First-principles data

compound & space group & method & compression modulus [GPa] & measured \\
\hline
N$_7$Ta$_3$Ti$_3$ & P1 & DFT (PBEsol) & 288 & - \\
Au$_5$BiNi$_2$O$_{12}$ & Cm & r2SCAN+U & 49 & - \\
TiWGe2Si2 & F222 & DFT (PBEsol) & 169 & - \\
InGeS & P3m1 & r2SCAN+rVV10 & 31 & - \\
Ag$_6$Cu$_2$Si$_2$Zn$_3$ & P4/mmm & r2SCAN meta-GGA & 109 & - \\
CdP$_4$Si$_2$Zn & I$\bar{4}$ & r2SCAN+rVV10 & 90 & - \\
ZnSnP2 & Pmc21 & r2SCAN+rVV10 & 76 & ZnSnP2 (chalcopyrite, I-42d): bulk modulus 69.4 GPa (298 K) \\
Ca$_2$I$_2$O$_4$SiSn & P$\bar{1}$ & r2SCAN meta-GGA & 27 & - \\
Au$_5$Re$_2$Ta$_3$ & P4/mmm & r2SCAN meta-GGA & 195 & - \\
orthorhombic O$_4$PV & Cmcm & r2SCAN meta-GGA & 119 & - \\
BiLa$_4$LuO$_{24}$V$_6$ & I$\bar{4}$m2 & r2SCAN meta-GGA & 118 & - \\
CaMgMn$_2$O$_4$ & Cmmm & r2SCAN meta-GGA & 150 & - \\
ordered Hg$_{0.5}$Zn$_{0.5}$I$_2$ & I4$_1$cd & r2SCAN meta-GGA & 6 & - \\
SmNiH4 & Cmcm & r2SCAN meta-GGA & 108 & - \\
AsAu$_2$SbTe$_2$ & P2$_1$/c & r2SCAN+rVV10 & 38 & - \\
Ca$_3$N$_8$Ta$_4$ & R$\bar{3}$m & r2SCAN meta-GGA & 191 & - \\